DFT results

formula	symmetry	method	local magnetic moment on Gd [μB]	local magnetic moment on C [μB]
trigonal YGdCBr2	P3m1	r²SCAN+rVV10	6.95	-0.10